Calculated properties

Compound  Space group  System  Theory  Remark  Result
Rh(111) (clean)  -  band of the antisymmetric deformation of CH3 bonded to Si (mixed with the umbrella of CH3 bonded to N; 6 modes per cell) at the reacting site after the step SiMe3(NMe2) → SiMe3* + NMe2*, cell area 1.0 nm²  rev-vdW-DF2  not checked against measurements; the product may have lower forms  IR intensity per cell from the dynamic dipole normal to the surface 0.4 km/mol
InGaZnO4  P2/m  Mg on Zn's site next to a vacancy of In, with its cations ordered, on the In site with 6 O neighbours at a mean 2.19 Å, net spin 1 μB at charge -2 and 0 μB at charge -3  r2SCAN  the same atoms are lower as another defect; the pair isn't bound at some charges; from an extrapolated curve; such values missed their lab check  Franck–Condon shift d_FC in charge state -2, from the geometry of charge state -3 0.36 eV; HR factor, q = -2, starting at the q = -3 geometry 7.5
α-cristobalite SiO2(101) with 4.9 single silanols per nm²  -  reaction O-Hf(C5H5)(NMe2)2* + MeOH → O-Hf(C5H5)(NMe2)(OMe)* + HNMe2 (co-reactant's ligand exchange; following O-H* + HfCp(NMe2)3 → O-Hf(C5H5)(NMe2)2* + HNMe2; the grafted Hf is bonded to one O of the surface), 1.63 nm² cell  transition-state theory on RPBE//r²SCAN+rVV10  r2SCAN+rVV10 missed its lab check on barriers; a higher saddle may lie on the way; a lower path may exist  log10 r (r in s⁻¹ per free site), from the gas phase at 1 Torr and 100 °C -3.4; log10 r (r in s⁻¹ per free site), from the gas phase at 1 Torr and 200 °C -2.4; log10 r (r in s⁻¹ per free site), from the gas phase at 1 Torr and 300 °C -1.8; log10 r (r in s⁻¹ per free site), from the gas phase at 1 Torr and 400 °C -1.3; common logarithm of the rate constant in s⁻¹ for the adsorbed reactant to cross the barrier at 100 °C 6.0; common logarithm of the rate constant in s⁻¹ for the adsorbed reactant to cross the barrier at 200 °C 7.4
amorphous In-Ga oxide (In:Ga = 1:2)  -  O atom (bonded to 3 Ga; 2.70 Å from the defect) at interstitial H (charge -1; as a hydroxyl; nearest metals Ga at 2.4 Å, In at 2.8 Å, Ga at 2.9 Å, Ga at 3.1 Å and Ga at 3.4 Å)  r2SCAN  such values missed their lab check; a learned potential made the glass; metals trap two of the electrons, and in HSE06 such forms are almost never as stable as charge +1  NQCC C_Q for ¹⁷O 5.39 MHz; η (EFG) 0.34